{"formula": "HfZr2TiO8", "sg": "Pm, monoclinic", "case": "+3.6% [010]/[100] shear strain", "xc": "GGA-PBE", "E_strain [meV per atom]": 1.054, "τ_shear [GPa]": 1.683}
{"formula": "C14 NbMn2", "xc": "DFT-LDA", "D(E) averaged from about 0.4 eV below to about 0.4 eV above E_F [states/eV per atom]": 1.435}
{"formula": "Zn4ZrP2As2", "sg": "P4/mmm, tetragonal", "case": "+2% biaxial strain in (001), no Poisson relaxation", "xc": "GGA-PBEsol", "mean NN distance [angstrom]": 2.480, "shortest Zn–neighbor distance in the first coordination shell [angstrom]": 2.367, "largest Zn–ligand distance in the first coordination shell [angstrom]": 2.811}
{"formula": "Mn3Co3GaSi", "sg": "P4mm, tetragonal", "xc": "SevenNet-l3i5 (machine-learned potential)", "remark": "doubtful: it relaxed to a cell whose proportions differ from the given one's by over 8%", "K_0 [GPa]": 214}